{"formula": "TiPtGa", "sg": "P6_3/mmc, no. 194", "case": "Ta_Ti, 1 in 12", "xc": "PET-MAD-S 1.6 (machine-learned potential)", "substitution energy [eV]": 0.86}
{"formula": "SrCa4Au2", "sg": "P2_1/m, no. 11", "xc": "AM05", "remark": "doubtful: it includes the strain energy of another functional's geometry", "formation energy [eV per atom]": -0.44}
{"formula": "Ca2La2Ir", "sg": "P2/m", "case": "Rh substituting for Ir, 1 in 6", "xc": "r2SCAN+SOC", "density of states within about 0.4 eV of the Fermi level [states/eV per atom]": 0.895}
{"formula": "Si4SeS3", "sg": "C2, no. 5", "xc": "r2SCAN+rVV10", "density [g/cm³]": 2.433, "mean distance to the nearest neighbour [Å]": 2.179, "lattice constant a [Å]": 7.150, "lattice constant b [Å]": 12.03, "lattice constant c [Å]": 4.615, "β of the conventional cell [°]": 98.59}
{"formula": "MoPt2", "sg": "Immm", "case": "(100) surface, 6.9 Å film", "xc": "r2SCAN meta-GGA", "surface energy [J/m²]": 2.60}
{"formula": "NaAsS2", "sg": "C2/c, no. 15", "case": "(001) surface plane, 13.7 Å film", "xc": "DFT (PBEsol)", "electron affinity [eV]": 4.17}
{"formula": "V3Mo2", "sg": "R-3m, no. 166", "case": "(11-20) surface plane, 6.3 Å film", "xc": "HSE06 hybrid DFT", "calculated band gap [eV]": 0.00}
{"formula": "BaCaCdAsBi", "sg": "Cmc21", "case": "(010) surface, 9.3 Å film", "xc": "DFT (PBEsol)", "electron affinity [eV]": 1.78}